DFT results

1L MoS2 + 1.4 H nm⁻², recoil ejection of H from the surface, single trajectory, topmost H bonded to 1 surface S atom and given 1.239 eV of kinetic energy along the outward normal, 1.40 nm² supercell, T = 0 K by r2SCAN molecular dynamics → outward normal displacement of H at t = 3.93 fs 0.52 angstrom, outward normal displacement of H at t = 10.21 fs 1.01 angstrom, outward normal displacement of H at t = 20.59 fs 1.56 angstrom, outward normal displacement of H at t = 31.17 fs 2.01 angstrom